{"compound": "F-terminated Si(111) with one F per top-layer Si atom", "system": "etch step (*Si)3Si• + SF4(g) → (*Si)3SiF + SF3(g) (the dangling bond taking F from SF4), surface area of 1.15 nm² per cell", "method": "transition-state theory on HSE06-D3(BJ)//r2SCAN+rVV10", "remark": "this method missed its lab check on barriers; semilocal DFT tends to lower or remove radicals' barriers", "log10 of the rate of passing over the activation barrier in s⁻¹ per available site, gas reactant at 1 Torr, 25 °C": 1.7, "log10 of the rate of passing over the activation barrier in s⁻¹ per available site, gas reactant at 1 Torr, 250 °C": 1.8, "log10 of the rate of passing over the activation barrier in s⁻¹ per available site, gas reactant at 1 Torr, 600 °C": 2.1, "log10 of the first-order rate constant in s⁻¹ for reaction of the adsorbed reactant at 25 °C": 8.6, "log10 of the first-order rate constant in s⁻¹ for reaction of the adsorbed reactant at 250 °C": 10.4, "log10 of the first-order rate constant in s⁻¹ for reaction of the adsorbed reactant at 600 °C": 11.4}